Calculated properties

| crystal | space group | case | theory | remark | smallest-magnitude principal value of the ⁸⁹Y hyperfine tensor [MHz] | ⁸⁹Y principal hyperfine coupling constant (intermediate in magnitude) [MHz] | largest-magnitude principal component of A(⁸⁹Y) [MHz] |
|---|---|---|---|---|---|---|---|
| monoclinic ZrO2 | P21/c | Y-for-Zr substitution, charge 0, spin 1/2, about C1 symmetry, nucleus: Y with 7 O at 2.17 to 2.37 Å, part of the defect, 2.37 Å from the atom with the most spin | HSE06 hybrid DFT | a lower, rearranged state exists; the isotropic part lacks core polarization | 3.15 | 3.25 | 3.55 |
| alpha-Al2O3 | R-3c | Zn–Y complex (Zn(Al)–Y(Al)), charge +2, spin 3/2, about C1 symmetry, nucleus: Y with 8 O at 2.07 to 3.02 Å, part of the defect, 3.04 Å from the atom with the most spin | HSE06 hybrid DFT | the ground state is unsure; the isotropic part lacks core polarization | -3.52 | -4.50 | -6.92 |
| cubic Y2O3 | Ia-3 | interstitial O next to interstitial O, charge -1, spin 1/2, about C1 symmetry, nucleus: Y with 7 O at 2.26 to 2.36 Å, 2.26 Å from the atom with the most spin | HSE06 hybrid DFT | this charge is never the stable one; the isotropic part lacks core polarization | 7.84 | 8.98 | 9.57 |